Computed values

- Os3Be2Si4 in Fddd: DFT-r2SCAN calculated band gap 0.00 eV
- PbHf2O6 in P42/mnm: DFT-HSE06 calculated band gap 3.23 eV
- CsInSe2 in No. 15: r²SCANh calculated band gap 3.08 eV; vs observed: CsInSe2 (phase not stated): band gap = 2.81 eV
- ThUPdPt5 in P4/mmm: DFT-r2SCAN calculated band gap 0.00 eV